CaTiO3 (Cmcm) was studied in r²SCAN, where its energy above the ground-state hull equals 12 meV/atom, its E<sub>coh</sub> equals 6.49 eV/atom and its ρ<sub>calc</sub> equals 4.04 g/cm^3. In experiments on CaTiO3 (orthorhombic, Pnma), the density is 4.1 g/cm³.